According to r²SCAN, an O atom (bonded to 2 In, 1 Ga and 1 Zn; to 1 In, 1 Ga and 1 Zn without the defect; 3.76 Å from the defect) at interstitial H (charge +1; as a hydroxyl; nearest metals Ga at 2.5 Å, In at 2.7 Å, In at 2.7 Å, In at 2.8 Å and Zn at 3.1 Å) in amorphous InGaZnO4 of low density (5.53 g/cm³) (remark: such values missed their lab check; a learned potential made the glass) has an oxygen-17 quadrupolar coupling C_Q of 4.53 MHz and an EFG tensor asymmetry of 0.42.